DFT results

| formula | space group | system | theory | surface energy [J/m²] |
|---|---|---|---|---|
| InPb6Te8 | R-3 | (01-12) surface plane | r²SCAN+rVV10 | 0.3 |
| In2PdSr | Cmcm | (010) surface plane | r²SCAN | 0.7 |
| Cs2GeTe3O12 | R-3m | (11-23) surface plane | r²SCAN | 1.2 |
| NiCo | Pmma | (100) surface plane | r²SCAN | 2.3 |